Calculated properties

HISS run on N on O's site in amorphous In-Ga oxide (In:Ga = 2:1), at an O site originally bonded to In at 2.14 Å, In at 2.16 Å, In at 2.20 Å, In at 2.38 Å (remark: a learned potential made the glass; not checked against measurements, and a related check on crystals missed; a single hole may be bound too weakly; one site in one model) finished: effective electron correlation energy (U) = -0.56 eV
HISS run on interstitial H near the interface of amorphous ZrO2 on amorphous SiO2, 1.3 Å into the amorphous SiO2 from interface 1, bonded to 1 O at charge +1, bonded to 1 Si at charge -1 (remark: one site in one model; the H stays a proton, with its electrons on the stack's own atoms; its depth differs with its charge; the same calculation in HSE06 missed its lab check) finished: U_eff (q = 0) = -3.05 eV
DFT-r2SCAN run on O vacancy near where Al2O3 meets the (0001) face of 4H-SiC, 0.5 Å into the amorphous Al2O3 from interface 2, the C face, (000-1), of 4H-SiC against Al2O3, at a site bonded to 1 Al + 1 C (remark: one site in one model; includes a wider rearrangement of the stack; the carrier is trapped on other atoms nearby; not converged with the cell's size; the same calculation in HSE06 missed its lab check) finished: U_eff (q = 0) = 1.49 eV, U_eff (q = -1) = -0.42 eV
DFT-HSE06 run on an O vacancy near the interface of amorphous Al2O3 on amorphous InGaZnO4, 0.4 Å into the amorphous Al2O3 from interface 2, at a site bonded to 2 Al + 2 In (remark: one site in one model; includes a wider rearrangement of the stack; not converged with the cell's size; an unsure charge correction; a lower structure may be missing; this method missed its lab check) finished: U_eff (q = +1) = -1.58 eV
DD-PBE0 run on interstitial O2 in a-InGaZnO with In:Ga:Zn = 10:1:1, at a site beside a void where it rests at charge 0 as a triplet O2 molecule, with O bonded to Zn at 2.32 Å, and O bonded to no metal (remark: a learned potential made the glass; not checked against measurements, and a related check on crystals missed; one site in one model) finished: effective electron correlation energy (U) = 0.38 eV
DFT-HSE06 run on Si vacancy near the interface of SiO2 on Si(001) under 1.5% biaxial compression, 7.7 Å into the Si from interface 1, at a site bonded to 4 Si (remark: one site in one model; this method missed its lab check) finished: U_eff (q = +1) = 0.27 eV, U_eff (q = 0) = 0.62 eV, U_eff (q = -1) = 0.24 eV
DFT-r2SCAN run on a Si dangling bond (backed by two C and one N) near the interface of nitrided SiO2 on 4H-SiC(11-20), 0.7 Å into the 4H-SiC from interface 2 (remark: one site in one model; the same calculation in HSE06 failed its lab check) finished: U_eff (q = 0) = 1.44 eV
HSE06 (relaxed in HSE06) run on N on O's site in amorphous In-Ga oxide (In:Ga = 1:1), at an O site originally bonded to Ga at 1.84 Å, Ga at 1.86 Å, In at 2.08 Å (remark: a learned potential made the glass; not checked against measurements, and a related check on crystals missed; one site in one model) finished: effective electron correlation energy (U) = -0.06 eV
DFT-HSE06 run on peroxide defect (q = +2) formed by hole self-trapping in amorphous In-Ga oxide with In:Ga = 1:2, on atoms within a few Å of an O site at the top of the valence band, originally bonded to Ga at 1.81 Å, Ga at 1.86 Å (remark: a learned potential made the glass; not checked against measurements, and a related check on crystals missed; a single hole may be bound too weakly; one site in one model) finished: effective electron correlation energy (U) = -0.46 eV
DD-PBE0 run on interstitial O in amorphous In-Ga-Zn oxide (In:Ga:Zn = 3:1:1), at a site where it rests at charge 0 as a peroxide ion, with O bonded to Zn at 2.00 Å, In at 2.19 Å, In at 2.21 Å, and O bonded to In at 2.33 Å, In at 2.42 Å, Zn at 2.50 Å, In at 2.55 Å (remark: a learned potential made the glass; not checked against measurements, and a related check on crystals missed; a single hole may be bound too weakly; one site in one model) finished: effective electron correlation energy (U) = -0.30 eV
HISS run on interstitial O in amorphous In-Ga-Zn oxide (In:Ga:Zn = 4:1:1), at a site where it rests at charge 0 as a peroxide ion, with O bonded to In at 2.22 Å, In at 2.30 Å, In at 2.30 Å, and O bonded to In at 2.16 Å, In at 2.17 Å (remark: a learned potential made the glass; not checked against measurements, and a related check on crystals missed; a single hole may be bound too weakly; one site in one model; includes a lasting rearrangement of the glass) finished: effective electron correlation energy (U) = -1.02 eV
HISS run on N on O's site in amorphous In-Ga-Zn oxide (In:Ga:Zn = 5:1:6), at an O site originally bonded to Zn at 2.02 Å, In at 2.14 Å, Zn at 2.24 Å, In at 2.36 Å (remark: a learned potential made the glass; not checked against measurements, and a related check on crystals missed; a single hole may be bound too weakly; one site in one model) finished: effective electron correlation energy (U) = -0.25 eV